Computed values

[PBE] Ru₂NbVN₄ in No. 8, (001) biaxial strain, ε = +1.2%: DOS near EF (about ±0.2 eV) = 0.543 states/eV per atom, total energy per atom referenced to zero strain = 3.827 meV atom⁻¹, mean in-plane stress σ∥ (positive = tensile) = 5.114 GPa
[LDA] Ti2NbN3 in P-3m1, -1.2% biaxial strain in the (0001) plane: DOS near EF (about ±0.2 eV) = 0.450 states/eV per atom
[PBE] layered perovskite Sr₂MoO₄: DOS near EF (about ±0.2 eV) = 0.365 states/eV per atom
[r2SCAN] thallium monoselenide in No. 194, (0001) plane strained biaxially by +1%, remaining dimensions unchanged: DOS near EF (about ±0.2 eV) = 0.523 states/eV per atom, mean magnitude of the group velocity on the Fermi surface = 5.594 10⁵ m/s, total energy per atom referenced to zero strain = 1.546 meV atom⁻¹, mean in-plane stress σ∥ (positive = tensile) = 0.603 GPa
[PBEsol] cubic SrNbO₃, (001) biaxial strain, ε = -2.25%: DOS near EF (about ±0.2 eV) = 0.226 states/eV per atom, total energy per atom referenced to zero strain = 18.00 meV atom⁻¹, mean in-plane stress σ∥ (positive = tensile) = -10.49 GPa
[PBEsol] K₆CSe in No. 187 (remark: doubtful): DOS near EF (about ±0.2 eV) = 0.449 states/eV per atom
[PBEsol] Au₂PdIn in No. 123, (001) biaxial strain, ε = -2%: DOS near EF (about ±0.2 eV) = 0.421 states/eV per atom, mean magnitude of the group velocity on the Fermi surface = 7.117 10⁵ m/s, total energy per atom referenced to zero strain = 2.877 meV atom⁻¹, mean in-plane stress σ∥ (positive = tensile) = -1.276 GPa
[PBEsol] Mg₄PbP₂Sb₂ in No. 123: DOS near EF (about ±0.2 eV) = 0.600 states/eV per atom
[AM05] TaVC₂ in No. 123: DOS near EF (about ±0.2 eV) = 0.489 states/eV per atom, mean magnitude of the group velocity on the Fermi surface = 5.338 10⁵ m/s
[PBEsol] cubic perovskite BaRuO3 in Pm-3m: DOS near EF (about ±0.2 eV) = 0.595 states/eV per atom, spin polarization near the Fermi level = 5.58 %
[r2SCAN] Co4HfAl3 in Im-3m: DOS near EF (about ±0.2 eV) = 0.367 states/eV per atom, spin polarization near the Fermi level = 66.81 %, largest on-site spin moment = 0.513 μ_B
[LDA (VWN)] Sc₆HgAlC₂ in No. 123, (001) biaxial strain, ε = -0.75%: DOS near EF (about ±0.2 eV) = 0.732 states/eV per atom